At the HSE06 hybrid DFT level, Zr₃IrAu₂Zn₃ in P6̄2m shows a V/N of 17.6 Å3/atom.

According to r2SCAN meta-GGA, Zn2HgO3 in R-3m has a V/N of 12.0 Å3/atom.